Q: What does vdW-DF-cx give for a substitutional aluminum impurity at the silicon site (Al(Si)) (site 1 of 4) in orthorhombic Ge2Si [Pmm2] (1 out of 16) (remark: doubtful: it includes the strain energy of another functional's geometry)?
A: The substitution energy is 0.27 eV.

Task: estimate the r²SCAN result for the (0001) rhombohedral IrCo surface [R-3m] (8.3 Å slab).
Answer: mean distance to the nearest neighbour 2.554 Å, distance between the film's outermost nuclei 6.131 Å and shortest distance between two atoms 2.554 Å

Task: estimate the r²SCAN result for the (110) tetragonal MgNiN surface [P4/mmm] (11.0 Å slab) (remark: doubtful).
Answer: surface energy 0.90 J/m2

Q: What does HSE06 give for the (010) monoclinic CoPTe surface [P21/c] (11.5 Å slab)?
A: The computed band gap is 0.18 eV.

Task: estimate the r²SCAN result for the (100) orthorhombic Rb2MgClBr3 surface [Immm] (5.0 Å slab).
Answer: electron affinity 1.55 eV

Task: estimate the PBEsol result for monoclinic Ni2Cu3Ag3Al2 [Pm].
Answer: energy of formation 0.07 eV/atom

Q: What does r²SCAN give for the (001) surface of Ag8Sn [I4/mmm] (8.1 Å film)?
A: The mean distance to the nearest neighbour is 2.875 Å, the distance between the film's outermost nuclei is 6.651 Å and the shortest distance between two atoms is 2.864 Å.

Task: estimate the PET-MAD-S 1.6 (machine-learned potential) result for monoclinic V8Mo3 [C2/m] (remark: without LO-TO splitting).
Answer: top optical phonon 269 cm-1